Calculations on a rearranged form of bare monoclinic ZrO2(001), after replacing 11.2 O per nm² by S (1.07 nm² surface cell) with r2SCAN+rVV10 (remark: a rebuilt layer, which a real surface needn't reach) yield a mean Bader charge before the modification (surface Zr bonded to 1 S of the added atoms) of 2.68 e, a mean Bader charge after the modification (surface Zr bonded to 1 S of the added atoms) of 2.62 e, a mean length of the intact back bonds to O before the modification (surface Zr bonded to 1 S of the added atoms) of 2.180 Å and a mean length of the intact back bonds to O after the modification (surface Zr bonded to 1 S of the added atoms) of 2.161 Å.